crystal & method & acceptor level above the valence band maximum [eV] \\
\hline
10^17.5 cm⁻³ Na-doped Cu$_2$O from growth at 450 °C and anion share 1 & HSE06 defect energies with PBEsol corrections & 0.145 \\
10^16.4 cm⁻³ Mg-doped GaN from growth at 1400 °C and anion share 1 & VASP (PBEsol) & 0.218 \\